Calculated properties

[SiH₂(OH)(BH₃)]⁻ + H₂O₂ → [SiH₂(OH)(OBH₃)]⁻ + H₂O (in water), un-ionized molecules at 1 M in pure water, without explicit solvation by PBE0-D3(BJ)/SMD//B3LYP-D4 (remark: checked against only a few measurements) -> ΔrG(25 °C) -457.5 kJ/mol
clean Si(001)-(2×1), reaction SiH4(g) → SiH3* + H* (dissociative adsorption) at the two atoms of one dimer (bare Ge and bare Ge), 2.36 nm² slab cell by rev-vdW-DF2//r2SCAN+rVV10 (remark: r2SCAN+rVV10 missed its lab check on barriers) -> ΔE‡ (from the adsorbed state) 0.67 eV, relative energy of the transition state (zero = separated reactants) 0.31 eV, activation energy of the reverse reaction 1.62 eV, overall barrier height, largest energy difference between any state and a later, higher one 0.67 eV
electron-impact cracking of ZrCl₂(NH₂) gas to ZrCl₂⁺ + NH₂ + 2e⁻ by ωB97M-V//ωB97X-D3(BJ) (remark: not checked against measurements) -> 0 K thermochemical threshold energy 11.76 eV
beta-Ga₂O₃, carbon interstitial (Cᵢ), net magnetization 0 μB (q = +2), 1 μB (q = +1) by HSE06 (remark: one charge is never the lowest (negative U)) -> ΔQ (+2/+1) 2.42 amu^½ Å, max. atomic displacement, +2/+1 0.19 Å